First-principles data

compound, symmetry, system, functional, result
NaPd3Sn2, P6mm, 119Sn Mössbauer spectrum, DFT-r2SCAN, isomer shift (IS) at the Sn site relative to CaSnO3 or SnO2 1.71 mm/s; Mössbauer quadrupole splitting of tin 1.64 mm/s; principal EFG component Vzz at the Sn site -19.8 ×10²¹ V/m²; EFG asymmetry parameter η at the Sn site 0.00
SnKAsS5, #55, 119Sn Mössbauer spectrum, r2SCAN+rVV10, isomer shift (IS) at the Sn site relative to CaSnO3 or SnO2 1.33 mm/s; Mössbauer quadrupole splitting of tin -0.18 mm/s; principal EFG component Vzz at the Sn site 2.09 ×10²¹ V/m²; EFG asymmetry parameter η at the Sn site 0.30
SnPdRhMg, #216, 119Sn Mössbauer spectrum, DFT-r2SCAN, isomer shift (IS) at the Sn site relative to CaSnO3 or SnO2 1.29 mm/s; Mössbauer quadrupole splitting of tin 0.00 mm/s
Sc5Co2Sn, I4/mcm, 119Sn Mössbauer spectrum, DFT-r2SCAN, isomer shift (IS) at the Sn site relative to CaSnO3 or SnO2 1.77 mm/s
SnCuCe, #194, 119Sn Mössbauer spectrum, DFT-r2SCAN, isomer shift (IS) at the Sn site relative to CaSnO3 or SnO2 1.70 mm/s; Mössbauer quadrupole splitting of tin 0.21 mm/s; principal EFG component Vzz at the Sn site -2.50 ×10²¹ V/m²; EFG asymmetry parameter η at the Sn site 0.00
Ca4InSnP2, Amm2, 119Sn Mössbauer spectrum, r2SCAN+rVV10, isomer shift (IS) at the Sn site relative to CaSnO3 or SnO2 2.38 mm/s; Mössbauer quadrupole splitting of tin -0.92 mm/s; principal EFG component Vzz at the Sn site 11.0 ×10²¹ V/m²; EFG asymmetry parameter η at the Sn site 0.30
Cs2SnO12H6, P-3, 119Sn Mössbauer spectrum, r2SCAN+rVV10, isomer shift (IS) at the Sn site relative to CaSnO3 or SnO2 0.52 mm/s; Mössbauer quadrupole splitting of tin 0.06 mm/s; principal EFG component Vzz at the Sn site -0.68 ×10²¹ V/m²; EFG asymmetry parameter η at the Sn site 0.00
SnAlCa, #62, 119Sn Mössbauer spectrum, DFT-r2SCAN, isomer shift (IS) at the Sn site relative to CaSnO3 or SnO2 1.88 mm/s; Mössbauer quadrupole splitting of tin -0.88 mm/s; principal EFG component Vzz at the Sn site 10.1 ×10²¹ V/m²; EFG asymmetry parameter η at the Sn site 0.55
SnFeLa, #129, 119Sn Mössbauer spectrum, DFT-r2SCAN, isomer shift (IS) at the Sn site relative to CaSnO3 or SnO2 1.72 mm/s; Mössbauer quadrupole splitting of tin 0.18 mm/s; principal EFG component Vzz at the Sn site -2.12 ×10²¹ V/m²; EFG asymmetry parameter η at the Sn site 0.29
TiNb2Sn, P4/mmm, 119Sn Mössbauer spectrum, DFT-r2SCAN, isomer shift (IS) at the Sn site relative to CaSnO3 or SnO2 1.44 mm/s; Mössbauer quadrupole splitting of tin 0.03 mm/s; principal EFG component Vzz at the Sn site -0.35 ×10²¹ V/m²; EFG asymmetry parameter η at the Sn site 0.00
SnAgTeSe4, #74, 119Sn Mössbauer spectrum, r2SCAN+rVV10, isomer shift (IS) at the Sn site relative to CaSnO3 or SnO2 2.36 mm/s; Mössbauer quadrupole splitting of tin 0.19 mm/s; principal EFG component Vzz at the Sn site -2.10 ×10²¹ V/m²; EFG asymmetry parameter η at the Sn site 0.72
Mg2In8Sn, P4/mmm, 119Sn Mössbauer spectrum, DFT-r2SCAN, isomer shift (IS) at the Sn site relative to CaSnO3 or SnO2 2.64 mm/s; Mössbauer quadrupole splitting of tin -0.29 mm/s; principal EFG component Vzz at the Sn site 3.50 ×10²¹ V/m²; EFG asymmetry parameter η at the Sn site 0.00